DFT results

Task: estimate the PET-MAD-S 1.6 (machine-learned potential) result for Y3Sn2Ge2 in Cmcm.
Answer: bulk modulus 64 GPa

Q: What does MACE-MPA-0 (machine-learned potential) give for Ta5Co in C2/m?
A: The bulk modulus is 202 GPa.